DFT results

## GdYBi2 (space group R-3m)
PET-OMat-S (machine-learned potential) results
lowest optical-branch frequency at the BZ center (negative for an imaginary mode): 81.90 cm^-1